Simulation summary

## a-Ta2O5 (4.7 OH/nm²), reaction O-H* + Ru(PhEt)(Et-chd) → O-Ru(PhEt)(Et-chd·H)* (Ru(PhEt)(Et-chd) = (1-ethyl-1,4-cyclohexadiene)(ethylbenzene)ruthenium), 1.27 nm² supercell, gas pressure 10 Pa
transition-state theory on ωB97M-V//r²SCAN+rVV10 results
remark: r2SCAN+rVV10 missed its lab check on sticking probabilities; a lower path may exist; a structure isn't fully relaxed; one patch of a glass that a learned potential made; the slab has a lower form; with estimated vibrations
Arrhenius activation energy of the surface reaction starting from the adsorbed state at 250 °C: 0.61 eV
log10 of the first-order rate constant for reaction of the adsorbed species, in s⁻¹, at 250 °C: 5.8
log10 of the forward rate per site in s⁻¹ at 250 °C, ignoring the reverse reaction: 4.1